LDA (VWN) run on rutile manganese(II) fluoride (remark: not the ground state) finished: maximum atom-resolved spin moment = 4.473 Bohr magnetons [measured: ordered moment 5 μB (rutile, for Mn)]